DFT results

r²SCAN+rVV10 gives TlCa2AsTe4 in Cmmm a net spin moment of 0.00 Bohr magnetons per atom. PBEsol gives Rh₆Ca₅Sb₆ in No. 229 a fully quasi-harmonic average linear thermal expansivity at room temperature using the PBEsol functional of 11.7 ppm/°C and a PBEsol percentage of the other modes' thermal expansion cancelled at room temperature by phonons that stiffen on expansion of 0.0 %. r2SCAN predicts that Ba₃GeN in No. 62 has a ρ_calc of 5.17 g/cm³, a cohesive energy E_c of 3.52 eV atom⁻¹ and a density of states at the Fermi energy of 0.893 per eV per atom. r²SCAN+rVV10, harmonic gives BaKP in No. 216 (element: Ba) a lowest Γ-point optical phonon wavenumber from vdW-corrected r2SCAN (negative values denote imaginary modes) of 117 cm^-1, a highest q = 0 phonon frequency from the analytic part of the r2SCAN dynamical matrix of 183 cm^-1, a r2SCAN frequency of the softest cell-doubling mode (imaginary shown as negative) of 58 cm^-1, a wavenumber of the largest imaginary mode at the r²SCAN level (written as negative, 0 if absent) of 0 cm^-1, a highest phonon frequency calculated with r2SCAN of 240 cm^-1 and a phonon DOS centroid (r2SCAN) of 124 cm^-1.